Simulation summary

With HSE06 on r2SCAN+rVV10 geometries, we obtain for Zn-alloyed rock-salt CaO containing 8 Zn in place of Ca per 16 formula units (one quasirandom arrangement, vanishing stress tensor, sp. gr. P1) (remark: not checked against measurements) a computed E_gap of 3.84 eV.

With HSE06 on r2SCAN+rVV10 geometries, we obtain for Hf-substituted perovskite BaZrO₃ (2 Hf on Zr sites per 8 formula units) (one quasi-random cell, stress-free, space group Cmcm) (remark: not checked against measurements; its symmetry isn't settled) a computed E_gap of 4.81 eV.

Calculations on a parallel bilayer of H-WTe2 on HfS2 in AbC AbA stacking (stacking sequence read from the bottom up, capital letters denote anions, lattice-matched by strain) with r2SCAN+rVV10 (remark: not checked against measurements; rough, as the gap is nearly or fully closed) yield a computed E_gap of 0.02 eV.

Calculations on Al,Cl-codoped polar orthorhombic Hf₀.₅Zr₀.₅O₂ (Pca2₁) with Al on 6.25% of cation sites and Cl on 3.12% of anion sites (fully relaxed, single Hf₁₅Zr₁₅Al₂O₆₂Cl₂ SQS) with HSE06 on r2SCAN+rVV10 geometries (remark: not checked against measurements) yield a computed E_gap (counting any defect levels) of 5.55 eV.

Calculations on zinc blende AlN with As on 8.33% of the anion sites (stress-free, Al48N44As4 cell) with PBEsol (remark: the same calculation in HSE06 missed its lab check) yield a computed E_gap (counting any defect levels) of 0.95 eV.

Calculations on a bilayer of PtSSe (Se-Pt-S from the bottom) on H-MoTe2 in AbA BcA stacking (stacking sequence read from the bottom up, capital letters denote anions, lattice-matched by strain) with rev-vdW-DF2 with spin-orbit coupling (remark: not checked against measurements) yield a computed E_gap of 0.87 eV.

Calculations on antipolar Pbca-ZrO₂ with 6.25% of the host cations replaced by lanthanum and 6.25% by niobium (in-plane lattice fixed to the polar phase's (001) plane at -2% biaxial strain, most stable orientation of this phase, one Zr₂₈La₂Nb₂O₆₄ special quasirandom structure) with HSE06 on r2SCAN+rVV10 geometries (remark: not checked against measurements) yield a computed E_gap (counting any defect levels) of 4.55 eV.

With PBEsol, we obtain for Sr₄Ti₃O₁₀ in the Ruddlesden-Popper structure with lanthanum on strontium sites and scandium on titanium sites (2 La and 2 Sc in 2 formula units) (stress-free P1 structure, lowest-energy arrangement identified) (remark: not checked against measurements; the Ruddlesden-Popper cell can't hold tilts that may lower it) a computed E_gap of 2.07 eV.

Calculations on magnesium and tantalum co-doped tetragonal-phase Hf₀.₅Zr₀.₅O₂ (P42/nmc), at 3.12% and 6.25% of cation sites, respectively (fully relaxed, single Zr₁₅Hf₁₄Ta₂MgO₆₄ SQS) with r2SCAN+rVV10 (remark: not checked against measurements; the tetragonal cell is distorted, and is tetragonal only on average; the atoms moved further after the cell was relaxed, which leaves some stress) yield a computed E_gap (counting any defect levels) of 4.39 eV.

With r2SCAN+rVV10, we obtain for strontium and hafnium co-doped AlN, rocksalt phase, at 8.33% and 8.33% of the cation sites, respectively (fully relaxed, single Al₄₀Sr₄Hf₄N₄₈ SQS) (remark: the same calculation in HSE06 missed its lab check) a computed E_gap (counting any defect levels) of 2.84 eV.

Calculations on wz-ZnO with a cation-site Ca concentration of 8.33% ((0001) film, 0% biaxial strain, Zn₄₄Ca₄O₄₈ SQS cell, homogeneous polarization switching via the h-BN-like structure) with HSE06 on r2SCAN+rVV10 geometries yield a computed E_gap (at the transition state) of 3.09 eV.

With r2SCAN+rVV10, we obtain for AbC/AbC-stacked SnSSe over PtSe₂ (Se, Sn and S planes from the bottom up) (stacking sequence read from the bottom up, capital letters denote anions, lattice-matched by strain) (remark: not checked against measurements) a computed E_gap of 0.74 eV.

With HSE06 on r2SCAN+rVV10 geometries, we obtain for the polar Pca2₁ phase of ZrO₂ with 6.25 cat.% Sr and compensating vacancies on 3.12% of O sites ((111) film, -2% biaxial strain, one Zr₃₀Sr₂O₆₂ SQS, lowest-barrier unconstrained switching path found, 32 f.u.) a computed E_gap (at the transition state) of 5.08 eV.

Calculations on antipolar orthorhombic Pbca Hf₀.₅Zr₀.₅O₂ with a lanthanum cation fraction of 12.5% and a compensating oxygen-vacancy concentration of 3.12% of O sites (in-plane lattice fixed to the polar phase's (001) plane at 0% biaxial strain, most stable orientation of this phase, one Hf₁₄Zr₁₄La₄O₆₂ special quasirandom structure) with r2SCAN (remark: not checked against measurements) yield a computed E_gap (counting any defect levels) of 4.21 eV.

Calculations on zinc and germanium co-doped AlN, rocksalt phase, at 4.17% and 4.17% of the cation sites, respectively (fully relaxed, single Al₄₄Zn₂Ge₂N₄₈ SQS) with r2SCAN (remark: the same calculation in HSE06 missed its lab check) yield a computed E_gap (counting any defect levels) of 3.44 eV.

Calculations on gallium-doped ZrO₂, monoclinic P21/c polymorph, 12.5% cation-site substitution, 3.12% of O sites vacant as compensation (in-plane lattice fixed to the polar phase's (111) plane at 0% biaxial strain, most stable orientation of this phase, one Zr₂₈Ga₄O₆₂ special quasirandom structure) with r2SCAN (remark: not checked against measurements; the monoclinic phase is strongly distorted) yield a computed E_gap (counting any defect levels) of 4.17 eV.